Calculated properties

B1 KI(001) surface, d_slab = 18.0 Å by MACE-MPA-0 (machine-learned potential) => specific surface energy 0.1 J/m² [experimental value: surface energy 0.139 J/m² ((001) face, extrapolated to 0 K, cleavage or contact angle)]
MgZnO2(11-20) surface (space group P-6m2), d_slab = 5.2 Å by PBEsol => specific surface energy 1.2 J/m²
SnS(110) surface (space group Pnma), d_slab = 9.4 Å by PBEsol => specific surface energy 0.4 J/m²
GeSiCSn(11-20) surface (space group R3m), d_slab = 5.6 Å by PBEsol => specific surface energy 1.2 J/m²
Zr2NbCN2(010) surface (space group Imm2), d_slab = 6.8 Å by PET-MAD-S 1.6 (machine-learned potential) => specific surface energy 1.5 J/m²
GeSiO4(010) surface (space group Pc), d_slab = 7.1 Å by PET-MAD-S 1.6 (machine-learned potential) => specific surface energy 1.6 J/m²
Mo(001) surface, d_slab = 11.0 Å by LDA (remark: doubtful: it includes the strain energy of another functional's geometry) => specific surface energy 3.7 J/m² [experimental value: Mo (Im-3m): mean surface energy 1.96 J/m² (solid at melting point)]
Al2O3(11-20) surface (space group R-3), d_slab = 4.8 Å by r2SCAN => specific surface energy 1.7 J/m² [experimental value: Al2O3 (phase not stated): mean surface energy 0.905 J/m² (face)]
CoPtGeSi(100) surface (space group P2_1), d_slab = 4.8 Å by PBEsol => specific surface energy 0.9 J/m²
ScBS3(100) surface (space group I-4m2), d_slab = 5.1 Å by PBE (remark: doubtful: it includes the strain energy of another functional's geometry) => specific surface energy 0.9 J/m²
AlCu(10-10) surface (space group R-3m), d_slab = 4.8 Å by PBE => specific surface energy 1.0 J/m²
CeRh2P2(100) surface (space group P4/nmm), d_slab = 8.2 Å by MS2 (remark: doubtful: it includes the strain energy of another functional's geometry) => specific surface energy 1.3 J/m²
SrSiN2(010) surface (space group P2_1/c), d_slab = 10.9 Å by PBEsol => specific surface energy 1.6 J/m²
HfTiSi2 (space group Pmc21), (110) surface, 9.0 Å film by PET-OMat-S (machine-learned potential) => specific surface energy 2.0 J/m²
Nb2AsP(010) surface (space group Imm2), d_slab = 3.4 Å by PBEsol => specific surface energy 2.1 J/m²
Co2NiSi6 (space group I4/mmm), (100) surface, 7.5 Å film by r2SCAN => specific surface energy 1.8 J/m²
ZrGeO4 (space group I41/a), (001) surface, 5.3 Å film by LDA (remark: doubtful: it includes the strain energy of another functional's geometry) => specific surface energy 1.5 J/m²
rock-salt RbBr (space group Fm-3m), (110) surface, 14.9 Å film by LDA (remark: doubtful: it includes the strain energy of another functional's geometry) => specific surface energy 0.3 J/m²
CsCl-type CoSi(110) surface (space group Pm-3m), d_slab = 11.7 Å by PET-OMat-S (machine-learned potential) => specific surface energy 0.8 J/m²
AlBAsSb(11-20) surface (space group R3m), d_slab = 5.8 Å by PET-MAD-S 1.6+D3(BJ) (machine-learned potential) => specific surface energy 1.1 J/m²
β-LiPb(110) surface (space group Pm-3m), d_slab = 22.7 Å by PBE => specific surface energy 0.5 J/m²
MnS2(001) surface (space group Pa-3), d_slab = 8.2 Å by MACE-MPA-0 (machine-learned potential) => specific surface energy 0.8 J/m²
β-tin-type InSb(100) surface, d_slab = 11.6 Å by MACE-MPA-0 (machine-learned potential) => specific surface energy 0.3 J/m²
AgAl5 (space group P2/m), (001) surface, 13.9 Å film by PBE+D3(BJ) (remark: doubtful: it includes the strain energy of another functional's geometry) => specific surface energy 1.3 J/m²
TaP (space group I41md), (110) surface, 8.3 Å film by r2SCAN => specific surface energy 2.4 J/m²
Li4CaN2(110) surface (space group I4_1/amd), d_slab = 6.6 Å by PBE+D3 (remark: doubtful: it includes the strain energy of another functional's geometry) => specific surface energy 1.9 J/m²
Mg3Zn3SSe5(010) surface (space group Cm), d_slab = 18.5 Å by PBEsol+D3(BJ) (remark: doubtful: it includes the strain energy of another functional's geometry) => specific surface energy 0.6 J/m²
GeSc2Te4(100) surface (space group I-4m2), d_slab = 11.7 Å by PBE (remark: doubtful: it includes the strain energy of another functional's geometry) => specific surface energy 0.2 J/m²
TaNbRu2(110) surface (space group P4/mmm), d_slab = 4.3 Å by r2SCAN => specific surface energy 2.5 J/m²
chalcopyrite CuGaSe2 (space group I-42d), (110) surface, 10.1 Å film by PET-OMAD-S (machine-learned potential) => specific surface energy 0.4 J/m²
Be3Mn(111) surface (space group Pm-3m), d_slab = 7.4 Å by PBEsol => specific surface energy 2.7 J/m²
CaCo2Ge2(101) surface (space group I4/mmm), d_slab = 11.1 Å by optB86b-vdW (remark: doubtful: it includes the strain energy of another functional's geometry) => specific surface energy 1.7 J/m²